Simulation summary

Calculations on a recoiling O atom in ZnGaInO₄ (layered structure with Ga/Zn ordering, lattice parameters b < a < c, bonded to 1 Ga and 3 In, 182-atom cell, 0 K, knock-on direction roughly 3° off [-100], 28° away from the nearest bond direction, path passing 1.1 Å from the In atom 2.0 Å ahead, one trajectory after a 22.6 eV recoil) with r²SCAN molecular dynamics yield a final N_vac(Ga) of 0.00, a final N_vac(In) of 0.00, a final N_vac(O) of 1, a final N_vac(Zn) of 0.00, a total number of atoms left in interstitial, off-lattice or antisite positions of 3 and a number of replacement atoms (excluding antisites) of 0.00.